Simulation summary

Ni segregant at the Σ3 (111)[1-10] STGB in bcc W, substituted for the most compressed W atom, one solute atom per 0.70 nm² of grain boundary / DFT (r2SCAN) (remark: this method missed its lab check) / segregation energy from a substitutional site in bulk W (negative if bound) -1.79 eV